homogeneous gas reaction in which NbF5 and SiCl(CH3)3 swap ligands to yield NbClF4 and SiF(CH3)3; ωB97X-D3(BJ); activation entropy at 298 K and 1 bar (from separated reactants, singlet path): -166.9 J/(mol K); zero-point contribution to the activation enthalpy (from separated reactants, singlet path): 2.9 kJ/mol
oxidative addition reaction Co(CH2CHCH2)(CO)2 + CH4 → CoH(CH2CHCH2)(CH3)(CO)2 in the gas phase; ωB97X-D3(BJ); activation entropy at 298 K and 1 bar (from separated reactants, singlet path): -148.2 J/(mol K); zero-point contribution to the activation enthalpy (from separated reactants, singlet path): 1.4 kJ/mol
the gas-phase protolysis HfCl3I + HI → HfCl2I2 + HCl; ωB97X-D3(BJ); activation entropy at 298 K and 1 bar (from separated reactants, singlet path): -140.4 J/(mol K); zero-point contribution to the activation enthalpy (from separated reactants, singlet path): -2.7 kJ/mol
gas-phase protolysis Cu(P(CH3)3)Cp + N2H4 → Cu(P(CH3)3)(NH2NH) + CpH; ωB97X-D3(BJ); activation entropy at 298 K and 1 bar (from separated reactants, singlet path): -169.8 J/(mol K); zero-point contribution to the activation enthalpy (from separated reactants, singlet path): -5.3 kJ/mol
reaction of Pt(CH3O)2F4 with CH3OH to form Pt(CH3O)3F3 and HF in the gas phase; ωB97X-D3(BJ); activation entropy at 298 K and 1 bar (from separated reactants, triplet path): -141.9 J/(mol K); zero-point contribution to the activation enthalpy (from separated reactants, triplet path): -3.2 kJ/mol
homogeneous gas reaction in which TaH3I2 and SiH4 swap ligands to yield TaH4I and SiH3I; ωB97X-D3(BJ); activation entropy at 298 K and 1 bar (from separated reactants, singlet path): -171.4 J/(mol K); zero-point contribution to the activation enthalpy (from separated reactants, singlet path): 15.6 kJ/mol
gas-phase proton-transfer ligand exchange between MoO2F2 and (CH3)2NNH2 forming MoO2(CH3N(CH3)NH)F + HF; ωB97X-D3(BJ); activation entropy at 298 K and 1 bar (from separated reactants, singlet path): -187.8 J/(mol K); zero-point contribution to the activation enthalpy (from separated reactants, singlet path): -4.1 kJ/mol
reaction of AlH(CH3)2 with CH3SH to form Al(CH3S)(CH3)2 and H2 in the gas phase; ωB97X-D3(BJ); activation entropy at 298 K and 1 bar (from separated reactants, singlet path): -169.6 J/(mol K); zero-point contribution to the activation enthalpy (from separated reactants, singlet path): 2.8 kJ/mol
gas-phase oxidative addition TaHCp2 + CH4 → TaH2(CH3)Cp2; ωB97X-D3(BJ); activation entropy at 298 K and 1 bar (from separated reactants, singlet path): -159.1 J/(mol K); zero-point contribution to the activation enthalpy (from separated reactants, singlet path): 3.7 kJ/mol
reaction of B(CH3)(OCH3)2 with CH3OH to form B(OCH3)3 and CH4 in the gas phase; ωB97X-D3(BJ); activation entropy at 298 K and 1 bar (from separated reactants, singlet path): -169.0 J/(mol K); zero-point contribution to the activation enthalpy (from separated reactants, singlet path): -6.4 kJ/mol
gas-phase oxidative addition Ru(cymene) + CH3OH → RuH(cymene)(CH3O), cymene: p-cymene; ωB97X-D3(BJ) (ωB97X-V for some structures); activation entropy at 298 K and 1 bar (from separated reactants, singlet path): -195.9 J/(mol K); zero-point contribution to the activation enthalpy (from separated reactants, singlet path): -5.4 kJ/mol
reaction SiH3N(CH3)2(g) + Si2Cl6(g) → CH3N(CH3)SiH2SiCl3(g) + SiHCl3(g); ωB97X-D3(BJ); activation entropy at 298 K and 1 bar (from separated reactants, singlet path): -188.5 J/(mol K); zero-point contribution to the activation enthalpy (from separated reactants, singlet path): 6.5 kJ/mol
reaction of Ga(C2H5)3 with PH3 to form Ga(C2H5)2(PH2) and C2H6 in the gas phase; ωB97X-D3(BJ); activation entropy at 298 K and 1 bar (from separated reactants, singlet path): -159.2 J/(mol K); zero-point contribution to the activation enthalpy (from separated reactants, singlet path): 4.4 kJ/mol
homogeneous gas reaction in which NbH2F3 and SiH4 swap ligands to yield NbH3F2 and SiH3F; ωB97X-D3(BJ); activation entropy at 298 K and 1 bar (from separated reactants, singlet path): -143.1 J/(mol K); zero-point contribution to the activation enthalpy (from separated reactants, singlet path): 8.5 kJ/mol
oxidative addition reaction RuCl4 + HI → RuHCl4I in the gas phase; ωB97X-D3(BJ) (remark: a ground state's spin is unsure; spin-contaminated); activation entropy at 298 K and 1 bar (from separated reactants, triplet path): -125.2 J/(mol K); zero-point contribution to the activation enthalpy (from separated reactants, triplet path): 5.0 kJ/mol
gas-phase insertion MoCp2Cl2 + SiF2 → Mo(SiClF2)Cp2Cl; ωB97X-D3(BJ) (remark: spin-contaminated); activation entropy at 298 K and 1 bar (from separated reactants, singlet path): -188.6 J/(mol K); zero-point contribution to the activation enthalpy (from separated reactants, singlet path): 1.8 kJ/mol